Calculated properties

Calculations on GdNiRh intermetallic in No. 74 with r2SCAN yield a bulk modulus B of 143 GPa.